HfTi3S8 (P-4m2) (on the lattice of HfZr3S8) was studied in DFT (PBEsol), where its calculated bandgap equals 0.2 eV.
Within GW (G0W0 from PBE), WCrO6 (No. 6) is found to have a calculated bandgap of 3.7 eV.
Within r2SCAN meta-GGA, MgCuO2 (P-6m2) (+2% biaxial strain in the (0001) plane) is found to have a calculated bandgap of 0.0 eV.
In experiments on Si0.5Ge0.5 (alloy, amorphous), the optical gap is 1.43 eV (film, hydrogenated a-Si,Ge:H, about 50 at.% Ge, magnetron sputtered, Tauc plot). SiGe (Ama2) (+1.6% uniaxial strain along [100], other dimensions held) was studied in SCAN, where its calculated bandgap equals 0.6 eV.
Within PET-OMat-S+D3(BJ) (machine-learned potential), Mo4S3Se3Te2 (No. 156) (remark: without LO-TO splitting) is found to have a highest optical phonon frequency at Γ of 443 cm⁻¹.
Within DFT (PBEsol), Ir7Ni (No. 12) is found to have a DOS near E_F (about ±0.2 eV) of 1.090 states/eV per atom.
Na2NbBiO6 (No. 146) was studied in DFT-LDA (remark: doubtful), where its average electron effective mass equals 0.60 m_e.
Within DFT (PBE), delafossite AgTaN2 (No. 166) ((11-20) in-plane biaxial strain of -0.5%) is found to have an average volume per atom of 14 Å³ per atom.
SnSi3 (R3m) (+4.5% biaxial strain in the (0001) plane) was studied in DFT (PBEsol), where its E_strain equals 44.88 meV/atom and its mean biaxial stress (tension positive) equals 6.280 GPa.
Within HSE06@PBE, In3GaSe4 (P3m1) (+1% uniaxial strain along [11-20]) is found to have a calculated bandgap of 0.9 eV.
ZrSiTe (P4/nmm) (+1% biaxial strain in the (100) plane, other dimensions held) was studied in PBE+D3(BJ), where its lowest optical-branch frequency at the BZ center (negative for an imaginary mode) equals 87.23 cm⁻¹.
As measured, BP (F-43m) has a band gap of 2.0 eV (zinc blende). Within DFT (PBE), zincblende BP is found to have a calculated bandgap of 1.3 eV.